First-principles data

[DFT-r2SCAN] Hf2NbCu (space group P4/mmm): D(EF) with spin-orbit interaction = 1.03 per eV per atom, E_coh (SOC) = 5.58 eV atom⁻¹
[DFT-r2SCAN] Ti3Nb3Pt2 (space group R32, No. 155): D(EF) with spin-orbit interaction = 0.54 per eV per atom, E_coh (SOC) = 6.05 eV atom⁻¹
[DFT-r2SCAN] CaAu2Ga4 (space group Pnma, No. 62): D(EF) with spin-orbit interaction = 0.29 per eV per atom
[DFT-r2SCAN] Ca3Pt7Si2 (space group R-3m, No. 166): D(EF) with spin-orbit interaction = 0.34 per eV per atom, E_coh (SOC) = 5.29 eV atom⁻¹
[DFT-r2SCAN] ScPd6Au (space group P4/mmm, No. 123): D(EF) with spin-orbit interaction = 0.85 per eV per atom
[DFT-r2SCAN] CaLaPt8B2 (space group P6/mmm, No. 191): D(EF) with spin-orbit interaction = 0.31 per eV per atom, E_coh (SOC) = 5.78 eV atom⁻¹
[DFT-r2SCAN] La2IrPdAs2O2 (space group P-4m2, No. 115): D(EF) with spin-orbit interaction = 0.41 per eV per atom
[DFT-r2SCAN] TaNbGaC (space group P63mc, No. 186): D(EF) with spin-orbit interaction = 0.41 per eV per atom